crystal	case	functional	remark	result
α-cristobalite SiO2(101) with 4.9 single silanols per nm²	band of the Si-O stretch of OH bonded to Si (mixed with the bend of OH bonded to Si; motion of the slab's own bonds; the lower in wavenumber of 2 such; 2 modes per cell) at the reacting site before the step O-SiMe3* + SiH2Cl2 → O-SiH2Cl* + SiMe3Cl (earlier: SiMe3(NMe2) binds at O-H and loses NMe2 as HNMe2), 1.6 nm² cell	rev-vdW-DF2	-	average length of the stretching bonds 1.645 Å
Cu(111) (clean surface)	surface Cu atom (bonded to 9 Cu, and to N of the adsorbate; 0.3 Å above the adsorbate-free surface's top heavy atom; Cu-Cu 2.52 to 2.71 Å, Cu-adsorbate N 2.34 Å) beside intact adsorbed W(NtBu)2(NMe2)2, coverage 0.67 per nm²	r2SCAN on r2SCAN+rVV10 geometries	-	initial-state Bader charge of Cu (no core hole) 0.09 e; Bader charge on Cu in the core-hole state, including the charge of the hole 0.59 e
bare Al(111)	ordered monolayer of the sulfonic acid C18H38O3S (R-SO3H → RSO3* + ½ H2, R = octadecyl), 3.63 molecules per nm², 1 per cell	rev-vdW-DF2	-	count of tail torsion angles in the gauche state 0 per cell; ⟨N_bonds⟩ (molecule–surface) 2 per molecule; average adsorbate–substrate bond length d(O–Al) 1.94 Å
hydrogen-terminated germanium (111) with one Ge-H bond per top-layer atom	etch step (*Ge)GeHF2 + HF(g) + H2O(g) → *GeH + GeHF3(g) + H2O(g) (HF breaking the last Ge-Ge back bond, with H2O as the proton's relay), 1.25 nm² cell	r2SCAN+rVV10	its k-points omit Γ, so the gap may be too wide	E_HOMO − E_vac of the slab before reaction -5.08 eV; E_LUMO (slab, before reaction, vs. vacuum) -3.60 eV; E_HOMO of the reacted slab (E_vac = 0, any gas product removed) -4.69 eV